{"compound": "IrWO₅", "space_group": "Amm2, no. 38", "method": "MACE-MPA-0 (machine-learned potential)", "lowest optical phonon at the zone centre (negative if imaginary) [cm⁻¹]": 68.23}
{"compound": "Hf₄SiC₂As", "space_group": "P6̄m2, no. 187", "method": "vdW-DF2", "density of states within about 0.2 eV of the Fermi level [states/eV per atom]": 0.412}
{"compound": "Ir₂CuAl", "space_group": "P4mm, no. 99", "system": "in the Ag₂CuAl lattice", "method": "r2SCAN", "mean distance to the nearest neighbour [Å]": 2.637, "mean distance from the Ir site to its 13 nearest neighbours [Å]": 2.865}
{"compound": "Se₄I₄Br₃Cl", "space_group": "P1, no. 1", "method": "rVV10", "energy of formation [eV/atom]": -0.33}